Simulation summary

Cu3Mo2Ni3 in P-6m2 by r²SCAN -> ΔE_f 0.23 eV atom⁻¹
O6PbSr2Zr in R3 by SevenNet-0 (machine-learned potential) -> ΔE_f -2.50 eV atom⁻¹
C4Mo3Ti3 in P3m1 by mBEEF (remark: doubtful: it includes the strain energy of another functional's geometry) -> ΔE_f -0.24 eV atom⁻¹
FeRh5 in P4/mmm by AM05 (remark: not the ground state; doubtful: it includes the strain energy of another functional's geometry) -> ΔE_f 0.00 eV atom⁻¹
AgCu5Ni in R3m by SevenNet-l3i5 (machine-learned potential) -> ΔE_f 0.10 eV atom⁻¹
scandium(III) selenide in R-3 by HSE06 (remark: doubtful: it includes the strain energy of another functional's geometry) -> ΔE_f -1.95 eV atom⁻¹
AsFe4La2N2P in Amm2, ferromagnetically ordered by vdW-DF2 -> ΔE_f -0.67 eV atom⁻¹
NbInF3 in Pm-3m by RPA@r2SCAN -> ΔE_f -1.76 eV atom⁻¹